Simulation summary

- InGaAl4SbAs5 (Cm): GAM (remark: doubtful: the gap is so narrow that the bands may be inverted) hole effective mass (harmonic mean over directions) 0.105 mₑ
- Ba2AuP (R-3m): PBEsol (remark: doubtful) hole effective mass (harmonic mean over directions) 1.846 mₑ